Computed values

| Compound | Space group | Functional | Result |
|---|---|---|---|
| RhGeSe$_4$ | C2/m | r²SCAN+rVV10 | unscreened plasma energy of free electrons 3.03 eV; least unscreened plasma energy over polarisations 1.88 eV; lowest plasmon 20.64 eV; sunlight absorbed by an opaque piece 53 %; daylight through a 10 nm film 24 %; width of hyperbolic range 0.00 eV |
| NiAu$_4$Zn$_3$ | P4/mmm | r2SCAN meta-GGA | unscreened plasma energy of free electrons 7.35 eV; least unscreened plasma energy over polarisations 7.07 eV; plasmonic quality −ε1/ε2 at 633 nm 1.1; sunlight absorbed by an opaque piece 24 %; daylight through a 10 nm film 28 %; width of hyperbolic range 0.00 eV |
| ScMgCu$_4$Sn$_2$ | P4/mmm | r2SCAN meta-GGA | unscreened plasma energy of free electrons 4.79 eV; least unscreened plasma energy over polarisations 4.74 eV; lowest plasmon 13.99 eV; plasmonic quality −ε1/ε2 at 633 nm 0.14; sunlight absorbed by an opaque piece 38 %; daylight through a 10 nm film 15 % |
| Au$_2$Zn$_2$Sn | I4/mmm | r2SCAN meta-GGA | unscreened plasma energy of free electrons 6.95 eV; least unscreened plasma energy over polarisations 5.12 eV; lowest plasmon 10.39 eV; plasmonic quality −ε1/ε2 at 633 nm 0.97; sunlight absorbed by an opaque piece 23 %; daylight through a 10 nm film 19 % |
| SmAuAl | Pnma | r2SCAN meta-GGA | unscreened plasma energy of free electrons 3.34 eV; least unscreened plasma energy over polarisations 2.74 eV; lowest plasmon 13.31 eV; plasmonic quality −ε1/ε2 at 633 nm 0.23; sunlight absorbed by an opaque piece 43 %; daylight through a 10 nm film 33 % |
| CaCoSi | P4/nmm | r²SCAN+rVV10 | unscreened plasma energy of free electrons 3.86 eV; least unscreened plasma energy over polarisations 3.59 eV; lowest plasmon 7.92 eV; plasmonic quality −ε1/ε2 at 633 nm 0.31; sunlight absorbed by an opaque piece 49 %; daylight through a 10 nm film 42 % |
| Ba$_2$Pd$_4$Si$_3$ | Cmce | r2SCAN meta-GGA | unscreened plasma energy of free electrons 3.00 eV; least unscreened plasma energy over polarisations 1.91 eV; lowest plasmon 12.73 eV; plasmonic quality −ε1/ε2 at 633 nm 0.06; sunlight absorbed by an opaque piece 46 %; daylight through a 10 nm film 30 % |
| CePdSn | Pnma | r2SCAN meta-GGA | unscreened plasma energy of free electrons 2.10 eV; least unscreened plasma energy over polarisations 1.90 eV; lowest plasmon 13.01 eV; sunlight absorbed by an opaque piece 50 %; daylight through a 10 nm film 31 %; width of hyperbolic range 0.00 eV |